Simulation summary

Q: What does DFT-r2SCAN give for YLaO$_{3}$ (R-3, No. 148)?
A: The heat of formation is -3.73 eV atom⁻¹.

Q: What does MACE-MPA-0 (machine-learned potential) give for MoV$_{3}$ (Fm-3m, No. 225)?
A: The heat of formation is -0.07 eV atom⁻¹.

Task: estimate the DFT-r2SCAN result for Fr2NiF4 (I4/mmm).
Answer: heat of formation -2.50 eV atom⁻¹

Q: What does r²SCAN+SOC give for CuMoTi$_{2}$ (P4/mmm, No. 123) (remark: doubtful: it includes the strain energy of another functional's geometry)?
A: The heat of formation is -0.14 eV atom⁻¹.

Task: estimate the DFT (LDA) result for SrPdCuGe₂ (#119) (remark: doubtful: it includes the strain energy of another functional's geometry).
Answer: heat of formation -0.57 eV atom⁻¹

Q: What does DFT-HSE06 give for HfZr3Ti4As4 (Amm2)?
A: The heat of formation is -1.11 eV atom⁻¹.

Task: estimate the r²SCAN-L result for Pd5BiSe2 (I4/mmm) (remark: doubtful: it includes the strain energy of another functional's geometry).
Answer: heat of formation -0.24 eV atom⁻¹

As measured, CaWO4 (I41/a) has a formation enthalpy of -1645.2 kJ/mol, or -2.8418 eV/atom (single crystal, 298 K).
Task: estimate the DFT-HSE06 result for CaWO4 (I41/a).
Answer: heat of formation -2.67 eV atom⁻¹

Task: estimate the r²SCAN+rVV10 result for NbW2S3Te3 (Cm).
Answer: heat of formation -0.64 eV atom⁻¹

Task: estimate the SevenNet-l3i5 (machine-learned potential) result for CuPt$_{3}$Y$_{2}$ (P6$_{3}$/mmc, No. 194).
Answer: heat of formation -0.97 eV atom⁻¹

Task: estimate the DFT-HSE06 result for Al$_{7}$RhRu$_{6}$ (P4/mmm, No. 123).
Answer: heat of formation -0.91 eV atom⁻¹

Q: What does MACE-MPA-0 (machine-learned potential) give for SrPb$_{2}$BaO$_{4}$ (Cmmm, No. 65)?
A: The heat of formation is -1.92 eV atom⁻¹.

Q: What does DFT-HSE06 give for Ni$_{4}$MnSi$_{4}$Ge$_{2}$ (C2, No. 5) (remark: doubtful: it includes the strain energy of another functional's geometry)?
A: The heat of formation is -0.23 eV atom⁻¹.

Task: estimate the DFT-r2SCAN result for MoNbTaP$_{3}$ (Cm, No. 8).
Answer: heat of formation -0.93 eV atom⁻¹

Task: estimate the vdW-DF-cx result for W$_{2}$Re$_{3}$Ta$_{2}$ (Cm, No. 8) (remark: doubtful: it includes the strain energy of another functional's geometry).
Answer: heat of formation -0.12 eV atom⁻¹

Task: estimate the DFT-PBEsol result for Hf6FeNi (I4/mmm).
Answer: heat of formation -0.16 eV atom⁻¹